Within PET-OMat-S (machine-learned potential), Tl2Cu6SeS3 (space group Cm) is found to have an enthalpy of formation of -0.2 eV per atom.
rhombohedral ordered Sr<sub>0.5</sub>Ca<sub>0.5</sub>S (space group R-3m, #166) was studied in DFT (PBEsol), where its enthalpy of formation equals -2.2 eV per atom.